Calculated properties

When the recoil ejection of GeH2SiF3 from the surface of H-terminated Si₀.₅Ge₀.₅(100)-(2×1) (one H per dimer atom) after addition of 4.9 HF per nm² (kick along the outward normal to the group GeH2SiF3 as a whole, which has 1 Ge-Si bond to the surface and whose Ge lies 1.66 Å below the highest atom, 1.22 nm² cell at 0 K, one trajectory after a recoil of 4.507 eV) is calculated with r²SCAN molecular dynamics (remark: may be off, as the trajectory didn't conserve energy well), the change in GeH₂SiF₃ height from 0 to 22.3 fs is 0.510 Å, the change in GeH₂SiF₃ height from 0 to 47.8 fs is 1.03 Å, the change in GeH₂SiF₃ height from 0 to 76.3 fs is 1.52 Å, the change in GeH₂SiF₃ height from 0 to 110.8 fs is 2.01 Å, the change in GeH₂SiF₃ height from 0 to 161.8 fs is 2.51 Å and the change in GeH₂SiF₃ height from 0 to 404.8 fs is 3 Å.